DFT results

trigonal Hg3ZrSe2F6 in P-3m1, no. 164 by r2SCAN => valence-band hole effective mass within the ab plane 3.3 m₀, mh* along c 3.2 m₀